Crystal, Symmetry, Functional, Result
CrRuTe3, "P-31c, #163", r2SCAN+rVV10, net magnetization 0.00 μB/atom
CuNbO2(CO3), "P2_1, #4", r2SCAN+rVV10, crystallographic density D_x 4.13 g/cm3; energy above the lowest-energy combination of other phases 111 meV/atom; cohesive energy of the solid 5.91 eV per atom